DFT results

RPBE//r2SCAN+rVV10 predicts that the etch step (*O)2(*SiH)SiF + HF(g) → (*O)2SiF2 + *SiH2 (HF breaking the Si-Si dimer bond; O inserted in two of its back bonds) on silicon (100)-(2×1) with a single hydrogen on each dimer atom (1.18 nm² surface cell) (remark: not checked against measurements) has an adsorption energy before reaction (negative if bound) of -0.04 eV and a reaction energy (from the separated reactants to the product) of -1.43 eV.

ωB97M-V//r2SCAN+rVV10 predicts that the reaction O-HfI3* + NH3 → O-HfI2(NH2)* + HI (co-reactant's ligand exchange; following O-H* + HfI4 → O-HfI3* + HI; the grafted Hf is bonded to one O and one OH of the surface) on SiO₂(101) surface (α-cristobalite) bearing 4.9 OH/nm² as single silanols (1.63 nm² surface cell) (remark: not checked against measurements) has an adsorption energy before reaction (negative if bound) of -1.24 eV, a reaction energy (from the separated reactants to the separated products) of 0.85 eV, a reaction energy (from the separated reactants to the separated products, at the best site found) of 0.65 eV, a reaction energy (from the separated reactants to the adsorbed products, before desorption) of 0.38 eV and a desorption energy of the gaseous product of 0.47 eV.